First-principles data

| formula | space group | case | functional | net magnetic moment [μB/atom] |
|---|---|---|---|---|
| orthorhombic ordered MnAl$_{1.5}$Ga$_{1.5}$ | C222 | under biaxial strain of -2.4% in the (001) plane | r²SCAN | 0.49 |
| GdGa2 | P6/mmm | +3% uniaxial strain along [1-100] | PBEsol+SOC | 2.37 |
| orthorhombic Co$_{4}$Ir$_{2}$MoNb | Cmmm | - | OFR2 | 0.19 |
| orthorhombic Co$_{4}$Ni$_{2}$PdPt | Cmmm | under an applied pressure of 10 GPa | PBEsol+SOC | 1.10 |